First-principles data

barium tungstate (001) [P2_1/m], d_slab = 14.6 Å by r2SCAN meta-GGA -> ionization energy 6.51 eV
Ag2RuBr6, neutral Ru-site vacancy in a sheet, calculated in a cell of 36 atoms by HSE12s (remark: doubtful) -> ionization energy 6.87 eV
La2NBi (100) [P4/nmm], d_slab = 4.8 Å by GGA-PBEsol -> ionization energy 3.07 eV
TaMoReS6, neutral S-site vacancy (next to 1 Re and 2 Ta) in a sheet, calculated in a cell of 27 atoms by vdW-DF3-opt1 -> ionization energy 5.77 eV